Simulation summary

Q: What does MACE-MPA-0 (machine-learned potential) give for CHfN2Ti2 in P-3m1?
A: The shear modulus (Hill average) is 177.2 GPa, the Young's modulus (Hill average) is 433.3 GPa, the elastic constant C11 is 503.9 GPa, the elastic constant C12 is 138.4 GPa, the elastic constant C13 is 153.7 GPa and the elastic constant C33 is 446.6 GPa.